formula	space group	theory	result
BaLuSi4N7	P63mc	r2SCAN shifted to the HSE06 gap	photon energy at which the direct absorption coefficient reaches 1 μm⁻¹ 4.62 eV; calculated absorption onset energy minus bandgap 0.36 eV; photon energy at which the direct absorption coefficient reaches 10 μm⁻¹ 5.27 eV; α_dir(589 nm) 0.00 per μm; ideal solar conversion efficiency of a 0.5 micron thick PV cell without phonon-assisted absorption 0.0 %
EuMn2P2	P-3m1	r²SCAN	shear modulus μ 49.6 GPa; tensile modulus 117 GPa; transverse contraction ratio 0.18; D_calc 5.40 g/cc; bulk modulus under hydrostatic loading 60.7 GPa; universal anisotropy factor AU 0.25
La6Ir3Sn	P21/m	r²SCAN	La 5d partial density of states at the Fermi level per eV per La atom 0.74; La 4f partial density of states at the Fermi level per eV per La atom 0.067; Ir 5d partial density of states at the Fermi level per eV per Ir atom 0.11; Sn 5s partial density of states at the Fermi level per eV per Sn atom 0.013; Sn 5p partial density of states at the Fermi level per eV per Sn atom 0.42
LiVTe3O12	P2	r²SCAN	volume 12.0 Å3/atom